First-principles data

Formula  Space group  Method  Shear modulus [GPa]  Young's modulus [GPa]
Ac3Co2Ni4B6C3  No. 139  DFT (PBEsol)  74  194
Th3Cu3Sb4  No. 220  r2SCAN meta-GGA  31  83